HSE06 hybrid DFT gives Fe in place of Ga or In at the interface of In0.25Ga0.75As on GaAs(001) (1.56×10¹⁴ per cm²) a dopant energy on the Ga sublattice deep inside GaAs, relative to the primary interface site of 0.11 eV, an energy with respect to the main interfacial site when replacing gallium in the first atomic layer of GaAs of 0.07 eV, a ΔE (substituting for Ga in In₀.₂₅Ga₀.₇₅As atomic layer 2, relative to the main interface site) of 0.00 eV and a dopant energy on the Ga sublattice deep inside In₀.₂₅Ga₀.₇₅As, relative to the primary interface site of -0.01 eV.
HSE06 hybrid DFT predicts that substitutional Sn on Ge or Si sites at the Si₀.₇₅Ge₀.₂₅/Si(110) interface (1.19×10¹⁴ atoms/cm²) (remark: the alloy is an ordered stand-in) has a relative energy when substituting for Si in the bulk-like region of Si (main interface site = 0) of 0.02 eV, an energy for Si-site substitution in the second atomic layer of Si with respect to the main interfacial site of 0.01 eV, an energy on the substitutional site in the first atomic layer of Si relative to the main interface site of 0.00 eV and a dopant energy on the Si sublattice deep inside Si₀.₇₅Ge₀.₂₅, relative to the primary interface site of 0.02 eV.
r2SCAN meta-GGA gives Si(111)/CoSi₂(111) heterointerface of type B with Al atoms occupying Si sites (1.95×10¹⁴ atoms/cm²) (remark: the contact is strongly strained; an idealized interface; this method failed its lab check) a relative energy when substituting for Si in the bulk-like region of Si (main interface site = 0) of 1.44 eV, a relative energy ΔE (Si site, Si atomic layer 6, main interface site = 0) of 1.42 eV, a substitutional impurity energy in the third atomic plane of silicon, referenced to the principal interface site of 1.36 eV, an energy for Si-site substitution in the second atomic layer of Si with respect to the main interfacial site of 0.88 eV, an energy on the substitutional site in the first atomic layer of Si relative to the main interface site of 0.73 eV and an energy with respect to the main interfacial site when replacing silicon in the first atomic layer of CoSi₂ of 0.00 eV.
HSE06 hybrid DFT gives Pt(110) contact on β-Ga₂O₃(100) with Ga replaced by Zr at the interface (1.89×10¹⁴ atoms/cm²) (remark: a lone dopant may differ; an idealized interface; the same calculation in r2SCAN failed its lab check on Si and Ge) a substitutional impurity energy on the Ga site in bulk β-Ga₂O₃, relative to the main interface site of 1.75 eV, a substitutional site energy on the Ga site in the fourth atomic layer of β-Ga₂O₃, relative to the main interface site of 1.23 eV and a substitutional site energy on the Ga site in the first atomic layer of β-Ga₂O₃, relative to the main interface site of 0.00 eV.
r2SCAN meta-GGA predicts that Zr substituting for Ni at the NiSi₀.₅Ge₀.₅(010)/Si₀.₅Ge₀.₅(001) interface (1.62×10¹⁴ atoms/cm²) (remark: another sort of site lies lower; a lone dopant may differ; an idealized interface; this method failed its lab check) has a dopant energy on the Ni sublattice deep inside NiSi₀.₅Ge₀.₅, relative to the primary interface site of 1.39 eV and a dopant energy on the Ge sublattice deep inside NiSi₀.₅Ge₀.₅, relative to the primary interface site of 0.29 eV.
r2SCAN meta-GGA gives Au(001) contact on β-Ga₂O₃(100) with Ga replaced by Fe at the interface (2.83×10¹⁴ atoms/cm²) (remark: an idealized interface; this method failed its lab check on Si and Ge) a substitutional impurity energy on the Ga site in bulk β-Ga₂O₃, relative to the main interface site of 0.23 eV, an E(Ga site, 6th atomic layer of β-Ga₂O₃) − E(main interface site) of 0.22 eV, a substitutional site energy on the Ga site in the fourth atomic layer of β-Ga₂O₃, relative to the main interface site of 0.38 eV and a substitutional site energy on the Ga site in the first atomic layer of β-Ga₂O₃, relative to the main interface site of 0.00 eV.
r2SCAN meta-GGA predicts that La_Ti at the TiSi(111)/Si(001) interface (1.12×10¹⁴ atoms/cm²) (remark: an idealized interface; this method failed its lab check) has a ΔE (substituting for Ti in TiSi atomic layer 2, relative to the main interface site) of 0.00 eV and a dopant energy on the Ti sublattice deep inside TiSi, relative to the primary interface site of 3.00 eV.
r2SCAN meta-GGA predicts that platinum substitution for nickel at the NiSi₂(110)/Si(110) interface (1.59×10¹⁴ atoms/cm²) (remark: another sort of site lies lower; an idealized interface; this method failed its lab check) has a relative energy when substituting for Si in the bulk-like region of Si (main interface site = 0) of 1.81 eV, an energy on the substitutional site in the first atomic layer of Si relative to the main interface site of -0.12 eV, an energy with respect to the main interfacial site when replacing nickel in the first atomic layer of NiSi₂ of 0.00 eV, a ΔE (substituting for Ni in NiSi₂ atomic layer 2, relative to the main interface site) of 0.39 eV, a dopant energy on the Ni sublattice deep inside NiSi₂, relative to the primary interface site of 0.36 eV and a dopant energy on the Si sublattice deep inside NiSi₂, relative to the primary interface site of 0.23 eV.
r2SCAN meta-GGA predicts that cadmium substituted for gallium or indium at the interface between In₀.₅Ga₀.₅P and the GaAs(001) substrate (1.56×10¹⁴ atoms/cm²) has a dopant energy on the Ga sublattice deep inside GaAs, relative to the primary interface site of 0.10 eV, an energy with respect to the principal interfacial site when replacing Ga in the eighth atomic plane of GaAs of 0.10 eV, an energy on the Ga site in the fourth atomic layer of GaAs relative to the main interface site of 0.05 eV, a ΔE (substituting for Ga in GaAs atomic layer 2, relative to the main interface site) of 0.04 eV, an energy with respect to the main interfacial site when replacing indium in the first atomic layer of In₀.₅Ga₀.₅P of 0.11 eV and an energy with respect to the main interfacial site when replacing gallium in the first atomic layer of In₀.₅Ga₀.₅P of 0.00 eV.
HSE06 hybrid DFT gives F in an interstitial site at the interface between TiSi(010) and the Si(110) substrate (1.59×10¹⁴ atoms/cm²) (remark: another sort of site lies lower; the contact is strongly strained; an idealized interface; the same calculation in r2SCAN failed its lab check) an E_rel of an interstitial in bulk Si vs. the main interface site of 1.79 eV, an energy on the substitutional site in the first atomic layer of Si relative to the main interface site of -0.08 eV, an interstitial site energy at the interface, referenced to the main interface site of 0.00 eV and an interstitial site energy in the bulk-like region of TiSi, referenced to the main interfacial site of 3.19 eV.
HSE06 hybrid DFT predicts that gallium replacing germanium at the interface between NiGe(101) and Ge(111) (1.79×10¹⁴ atoms/cm²) (remark: an idealized interface; the same calculation in r2SCAN failed its lab check) has a relative energy when substituting for Ge in the bulk-like region of Ge (main interface site = 0) of 0.86 eV, a substitutional impurity energy in the third atomic plane of germanium, referenced to the principal interface site of 0.66 eV, an energy with respect to the main interfacial site when replacing germanium in the first atomic layer of NiGe of 0.00 eV and a dopant energy on the Ge sublattice deep inside NiGe, relative to the primary interface site of 0.30 eV.
HSE06 hybrid DFT predicts that carbon replacing germanium at the interface between NiGe(212) and Ge(001) (1.55×10¹⁴ atoms/cm²) (remark: another sort of site lies lower; the contact is strongly strained; this method puts another site lower; a lone dopant may differ; an idealized interface; the same calculation in r2SCAN failed its lab check) has a relative energy when substituting for Ge in the bulk-like region of Ge (main interface site = 0) of 0.12 eV, a substitutional impurity energy in the third atomic plane of germanium, referenced to the principal interface site of -0.18 eV, a ΔE (substituting for Ge in NiGe atomic layer 2, relative to the main interface site) of 0.00 eV and a dopant energy on the Ge sublattice deep inside NiGe, relative to the primary interface site of 0.94 eV.
r2SCAN meta-GGA gives Cl in an interfacial interstitial site of the Si₀.₇₅Ge₀.₂₅/Si(001) heterostructure (1.69×10¹⁴ atoms/cm²) (remark: the alloy is an ordered stand-in) an E_rel of an interstitial in bulk Si vs. the main interface site of 0.06 eV, an interstitial site energy at the interface, referenced to the main interface site of 0.00 eV and an interstitial site energy in the bulk-like region of Si₀.₇₅Ge₀.₂₅, referenced to the main interfacial site of -0.01 eV.
r2SCAN meta-GGA predicts that O as an interstitial at the interface of Er3Si5(0001) on Si(111) (1.3×10¹⁴ per cm²) (remark: another sort of site lies lower; an idealized interface; this method failed its lab check) has an E_rel of an interstitial in bulk Si vs. the main interface site of 1.75 eV, an interstitial site energy at the interface, referenced to the main interface site of 0.00 eV, an interstitial site energy in the bulk-like region of Er₃Si₅, referenced to the main interfacial site of 1.10 eV and a dopant energy on the Si sublattice deep inside Er₃Si₅, relative to the primary interface site of 0.82 eV.
HSE06 hybrid DFT predicts that substitutional P on Ge or Si sites at the Si₀.₅Ge₀.₅/Si(001) interface (1.69×10¹⁴ atoms/cm²) (remark: the alloy is an ordered stand-in) has a relative energy when substituting for Si in the bulk-like region of Si (main interface site = 0) of 0.00 eV, a substitutional impurity energy in the third atomic plane of silicon, referenced to the principal interface site of 0.00 eV, an energy for Si-site substitution in the second atomic layer of Si with respect to the main interfacial site of 0.02 eV and a dopant energy on the Ge sublattice deep inside Si₀.₅Ge₀.₅, relative to the primary interface site of 0.11 eV.
r2SCAN meta-GGA predicts that Pt substituting for Al at the Al(001)/Si(001) interface (1.69×10¹⁴ atoms/cm²) (remark: the contact is strongly strained; an idealized interface; this method failed its lab check) has a relative energy when substituting for Si in the bulk-like region of Si (main interface site = 0) of 2.74 eV, an energy on the substitutional site in the first atomic layer of Al relative to the main interface site of 0.27 eV, an energy for Al-site substitution in the second atomic layer of Al with respect to the main interfacial site of 0.00 eV and a relative energy when substituting for Al in the bulk-like region of Al (main interface site = 0) of 0.41 eV.